DFT results

polar orthorhombic (Pca21) Hf0.5Zr0.5O2 with Al on 6.25% of the cation sites, Si on 3.12% of the cation sites and compensating vacancies on 1.56% of the O sites, stress-free, one quasi-random Zr15Hf14Al2SiO63 cell; r2SCAN+rVV10 (remark: the polar phase is strongly distorted); mean Born effective charge of Al 3.33 e; mean Born effective charge of Hf 5.18 e; mean Born effective charge of Zr 5.28 e; mean Born effective charge of Si 4.41 e; mean Born effective charge of O -2.58 e
wurtzite Al0.67Sc0.33N with Lu on 2.08% of the cation sites, stress-free, one quasi-random Al31Sc16LuN48 cell; r2SCAN+rVV10; mean Born effective charge of Al (perpendicular to c) 2.64 e; mean Born effective charge of Al (along c) 2.77 e; mean Born effective charge of Sc (perpendicular to c) 3.00 e; mean Born effective charge of Sc (along c) 3.26 e; mean Born effective charge of Lu (perpendicular to c) 2.78 e; mean Born effective charge of Lu (along c) 2.86 e
Mg/Sn co-substituted wurtzite AlN with cation-site fractions of 12.5% Mg and 12.5% Sn, stress-free, Al36Mg6Sn6N48 SQS supercell, one configuration; r2SCAN+rVV10; mean Born effective charge of Al (perpendicular to c) 2.55 e; mean Born effective charge of Al (along c) 2.69 e; mean Born effective charge of Sn (perpendicular to c) 3.18 e; mean Born effective charge of Sn (along c) 3.44 e; mean Born effective charge of Mg (perpendicular to c) 1.81 e; mean Born effective charge of Mg (along c) 2.00 e
Mg/Hf co-substituted wurtzite AlN with cation-site fractions of 16.7% Mg and 16.7% Hf, (0001) thin film under +3% biaxial strain, one quasirandom Al32Mg8Hf8N48 supercell; r2SCAN+rVV10; mean Born effective charge of Al (perpendicular to c) 2.62 e; mean Born effective charge of Al (along c) 2.82 e; mean Born effective charge of Mg (perpendicular to c) 1.83 e; mean Born effective charge of Mg (along c) 2.07 e; mean Born effective charge of Hf (perpendicular to c) 3.55 e; mean Born effective charge of Hf (along c) 4.31 e
wurtzite Al0.75Sc0.25N doped with 16.7% La on the cation sites, stress-free, Al28Sc12La8N48 SQS supercell, one configuration; r2SCAN+rVV10; mean Born effective charge of Al (perpendicular to c) 2.66 e; mean Born effective charge of Al (along c) 2.74 e; mean Born effective charge of La (perpendicular to c) 3.88 e; mean Born effective charge of La (along c) 3.88 e; mean Born effective charge of Sc (perpendicular to c) 3.10 e; mean Born effective charge of Sc (along c) 3.33 e
wurtzite AlN with Ca on 8.33% of the cation sites and Hf on 8.33% of the cation sites, (0001) film at -3% biaxial strain, one quasi-random Al40Ca4Hf4N48 cell; r2SCAN+rVV10; mean Born effective charge of Al (perpendicular to c) 2.56 e; mean Born effective charge of Al (along c) 2.69 e; mean Born effective charge of Ca (perpendicular to c) 2.22 e; mean Born effective charge of Ca (along c) 2.33 e; mean Born effective charge of Hf (perpendicular to c) 3.63 e; mean Born effective charge of Hf (along c) 3.95 e
Ca/Ti co-substituted wurtzite AlN with cation-site fractions of 8.33% Ca and 8.33% Ti, stress-free, Al40Ca4Ti4N48 SQS supercell, one configuration; r2SCAN+rVV10; mean Born effective charge of Al (perpendicular to c) 2.59 e; mean Born effective charge of Al (along c) 2.73 e; mean Born effective charge of Ca (perpendicular to c) 2.17 e; mean Born effective charge of Ca (along c) 2.38 e; mean Born effective charge of Ti (perpendicular to c) 3.46 e; mean Born effective charge of Ti (along c) 3.89 e
wurtzite Al0.75Sc0.25N with Hf on 6.25% of the cation sites and compensating vacancies on 2.08% of the cation sites, (0001) film at 0% biaxial strain, one quasi-random Al32Sc12Hf3N48 cell; r2SCAN+rVV10; mean Born effective charge of Al (perpendicular to c) 2.64 e; mean Born effective charge of Al (along c) 2.76 e; mean Born effective charge of Sc (perpendicular to c) 3.00 e; mean Born effective charge of Sc (along c) 3.37 e; mean Born effective charge of Hf (perpendicular to c) 3.64 e; mean Born effective charge of Hf (along c) 4.55 e
wurtzite Al0.83Sc0.17N with Ga on 8.33% of the cation sites, stress-free, one quasi-random Al36Sc8Ga4N48 cell; r2SCAN+rVV10; mean Born effective charge of Al (perpendicular to c) 2.59 e; mean Born effective charge of Al (along c) 2.72 e; mean Born effective charge of Ga (perpendicular to c) 2.58 e; mean Born effective charge of Ga (along c) 2.75 e; mean Born effective charge of Sc (perpendicular to c) 2.98 e; mean Born effective charge of Sc (along c) 3.24 e
polar orthorhombic (Pca21) HfO2 with Al on 3.12% of the cation sites and V on 3.12% of the cation sites, stress-free, one quasi-random Hf30AlVO64 cell; r2SCAN+rVV10; mean Born effective charge of Al 3.51 e; mean Born effective charge of Hf 5.21 e; mean Born effective charge of V 5.66 e; mean Born effective charge of O -2.59 e
Sr/Sn co-substituted wurtzite AlN with cation-site fractions of 12.5% Sr and 12.5% Sn, stress-free, Al36Sr6Sn6N48 SQS supercell, one configuration; r2SCAN+rVV10; mean Born effective charge of Al (perpendicular to c) 2.60 e; mean Born effective charge of Al (along c) 2.69 e; mean Born effective charge of Sn (perpendicular to c) 3.21 e; mean Born effective charge of Sn (along c) 3.38 e; mean Born effective charge of Sr (perpendicular to c) 2.26 e; mean Born effective charge of Sr (along c) 2.23 e
wurtzite Al0.67Sc0.33N doped with 16.7% La on the cation sites, (0001) thin film under -2% biaxial strain, one quasirandom Al24Sc16La8N48 supercell; r2SCAN+rVV10; mean Born effective charge of Al (perpendicular to c) 2.67 e; mean Born effective charge of Al (along c) 2.70 e; mean Born effective charge of Sc (perpendicular to c) 3.11 e; mean Born effective charge of Sc (along c) 3.36 e; mean Born effective charge of La (perpendicular to c) 3.92 e; mean Born effective charge of La (along c) 3.98 e